DFT results

HSE06 predicts that CeLuO3 (space group Pnma) has a computed bandgap energy of 4.07 eV.

r²SCAN+rVV10 gives Na2EuMgSb2 (space group Pmc21) a computed bandgap energy of 0.16 eV.